A neutral Co-on-Ca antisite in CaLaCo4 (F-43m) (24-atom cell, from the pure elements) was studied in r²SCAN, where its energy of formation equals 0.12 eV.

Neutral H at an interstitial site in BiPd3Ca2 (R-3m) (24-atom cell, chemical potentials of the pure elements) was studied in GGA-PBEsol, where its energy of formation equals -0.25 eV.

A neutral Sb vacancy (5-fold site) in InIr4Sr2Sb3 (P-4m2) (40-atom cell, chemical potentials of the pure elements) was studied in HSE (remark: doubtful: it includes the strain energy of another functional's geometry), where its energy of formation equals 3.84 eV.

Within GGA-PBEsol, a neutral Se vacancy in ordered BeSe0.5Te0.5 (P-4m2) (32-atom cell, chemical potentials of the pure elements) is found to have an energy of formation of 4.89 eV.

Neutral H at an interstitial site in AlSc5N6 (Cmmm) (24-atom cell, chemical potentials of the pure elements) was studied in r²SCAN, where its energy of formation equals 1.12 eV.

A neutral N vacancy (site 1 of 4) in AlW2NbN4 (Pm) (32-atom cell, chemical potentials of the pure elements) was studied in rev-vdW-DF2 (remark: doubtful: it includes the strain energy of another functional's geometry), where its energy of formation equals 2.14 eV.

Within r²SCAN, a neutral As antisite on the In site (next to 4 P) in ordered In0.8Ga0.2P0.8As0.2 (I-4m2) (30-atom cell, chemical potentials of the pure elements) is found to have an energy of formation of 2.37 eV.

A neutral native Ca interstitial in La6CaTe8 (I4/mmm) (30-atom cell, chemical potentials of the pure elements) was studied in GGA-PBEsol (remark: doubtful), where its energy of formation equals -1.62 eV.

Within r²SCAN+SOC, a neutral Cd antisite on the Cu site in CdCuLaAs2 (P3m1) (45-atom cell, chemical potentials of the pure elements) (remark: doubtful: it includes the strain energy of another functional's geometry) is found to have an energy of formation of 0.06 eV.

Within r²SCAN-L, a neutral S vacancy (site 5 of 7) in ordered CdS0.875Se0.125 (P3m1) (48-atom cell, chemical potentials of the pure elements) (remark: doubtful: it includes the strain energy of another functional's geometry) is found to have an energy of formation of 2.81 eV.

Within MACE-MPA-0 (machine-learned potential), a neutral Pd vacancy in AgPdY2 (P4/mmm) (32-atom cell, chemical potentials of the pure elements) is found to have an energy of formation of 2.28 eV.

A neutral native Sn interstitial in ordered Sn0.25Ge0.5Si0.25Se2 (P-4) (48-atom cell, chemical potentials of the pure elements) was studied in r²SCAN, where its energy of formation equals 0.89 eV.

Within GGA-PBEsol, a neutral N vacancy in GaPdLaN (P4/nmm) (32-atom cell, chemical potentials of the pure elements) is found to have an energy of formation of 2.32 eV.

A neutral Sn vacancy in Sn4S5 (I4/m) (36-atom cell, S-rich) was studied in GGA-PBEsol, where its energy of formation equals 0.05 eV.

Within GGA-PBEsol, a neutral vanadium vacancy (site 1 of 2) in V2WNb3C6 (Pm) (24-atom cell, chemical potentials of the pure elements) is found to have an energy of formation of 4.74 eV.

Within r²SCAN+D3(BJ), a neutral P antisite on the Sb site in ordered InP0.75Sb0.25 (R3m) (32-atom cell, chemical potentials of the pure elements) is found to have an energy of formation of -0.56 eV.

Within GGA-PBEsol, a neutral P antisite on the Ga site (site 2 of 6) in Ga3PAs2 (P3m1) (36-atom cell, chemical potentials of the pure elements) (remark: doubtful) is found to have an energy of formation of 2.50 eV.

A neutral native Li interstitial in SrLi2AsH (Cmcm) (40-atom cell, chemical potentials of the pure elements) was studied in r²SCAN, where its energy of formation equals 1.97 eV.

Within GGA-PBEsol, a neutral H interstitial in In7P5Sb2 (P1) (28-atom cell, from the pure elements) (remark: doubtful) is found to have an energy of formation of 1.26 eV.

A neutral Ca vacancy in ZnPt2CaSi (P4/nmm) (30-atom cell, chemical potentials of the pure elements) was studied in r²SCAN+SOC (remark: doubtful: it includes the strain energy of another functional's geometry), where its energy of formation equals 3.49 eV.

A neutral vanadium vacancy in Rh2IrV (P4/mmm) (32-atom cell, chemical potentials of the pure elements) was studied in SevenNet-l3i5 (machine-learned potential), where its energy of formation equals 2.19 eV.

A neutral Bi vacancy in Bi2GaZr6 (P-62m) (27-atom cell, chemical potentials of the pure elements) was studied in r²SCAN, where its energy of formation equals 4.05 eV.

Within rev-vdW-DF2, a neutral C vacancy in Hf2CSb (P6_3/mmc) (32-atom cell, chemical potentials of the pure elements) (remark: doubtful: it includes the strain energy of another functional's geometry) is found to have an energy of formation of 3.18 eV.

Neutral Cu at an interstitial site in Zn7S4Te3 (R3m) (42-atom cell, chemical potentials of the pure elements) was studied in LDA (remark: doubtful: it includes the strain energy of another functional's geometry), where its energy of formation equals 2.09 eV.